Within TPSS, SnBe2GeP2As2 (C2) (remark: doubtful: it includes the strain energy of another functional's geometry) is found to have an energy of mixing from BeSnPAs and BeGePAs in the I212121 structure of 10.88 meV/atom.